First-principles data

Compound	Symmetry	Method	Result
CaAlSi	I41md, No. 109	r2SCAN meta-GGA	formation energy from the elements -0.43 eV/atom
CuAlSi2O6	R32	optB86b-vdW	effective mass of electrons 0.37 m₀